formula; symmetry; case; theory; result
(100) silver tetrathiophosphate surface; Pmn21; 7.5 Å thick film; PBE0@PBE; E_vac − E_CBM 2.97 eV
Cd3SSeTe; P3m1; (11-20) surface, 8.8 Å film; GGA-PBE; VBM depth below vacuum 5.60 eV
(100) NiCoGeSi surface; P21; 13.5 Å thick film; PET-OMat-S (machine-learned potential); surface formation energy 0.83 J/m2
ScIn2N3; Cmc21; -; GGA-PBE; "direction-averaged hole mass mh (harmonic mean) 1.448 m_0; G_Hill 48.85 GPa; E_VRH 130.0 GPa; highest zone-center phonon frequency of the computed cell 601.7 1/cm; Hill-averaged Poisson ratio 0.330; polycrystalline P-wave velocity 5.843 km s⁻¹"